Simulation summary

RhSrTeO6 (P312); r2SCAN and HSE06; position of the strongest infrared absorption band 474 1/cm; maximum IR mode intensity 2946 km/mol; combined IR intensity of all vibrational modes 5363 km/mol; highest polar longitudinal optical phonon frequency 696 1/cm
LaSr2SbO6 (R-3); r2SCAN meta-GGA; position of the strongest infrared absorption band 350 1/cm; maximum IR mode intensity 2178 km/mol; combined IR intensity of all vibrational modes 8012 km/mol; highest polar longitudinal optical phonon frequency 688 1/cm